First-principles data

When P42/nmc-phase Hf0.25Zr0.75O2 whose cation sites are 12.5% La and whose O sites are 3.12% vacant, the vacancies compensating the dopant (fully relaxed Zr21Hf7La4O62 supercell, one special quasi-random structure) is calculated with DFT-r2SCAN (remark: the same calculation in r2SCAN+rVV10 missed its lab check; the polar phase is strongly distorted; the tetragonal cell is distorted, and is tetragonal only on average), the ΔE vs. Pca2_1 is -28.0 meV per formula unit. When non-polar orthorhombic (Pbcn) Hf0.5Zr0.5O2 with Sr on 3.12% of the cation sites and Ta on 6.25% of the cation sites (stress-free, one quasi-random Zr15Hf14Ta2SrO64 cell) is calculated with HSE06 on r2SCAN+rVV10 geometries (remark: not checked against measurements), the ΔE vs. Pca2_1 is 16.1 meV per formula unit. We ran r2SCAN+rVV10 on monoclinic (P21/c) Hf0.25Zr0.75O2 with Sr on 6.25% of the cation sites and compensating vacancies on 3.12% of the O sites (stress-free, one quasi-random Zr23Hf7Sr2O62 cell) (remark: not checked against measurements) and found that its ΔE vs. Pca2_1 is -14.9 meV per formula unit. When Hf0.5Zr0.5O2:Al,P (6.25 and 6.25 cat%, respectively) in the monoclinic P21/c phase (fully relaxed Hf14Zr14Al2P2O64 supercell, one special quasi-random structure) is calculated with HSE06 on r2SCAN+rVV10 geometries (remark: not checked against measurements; a more distorted form of the stress-free monoclinic phase is lower), the ΔE vs. Pca2_1 is -74.4 meV per formula unit.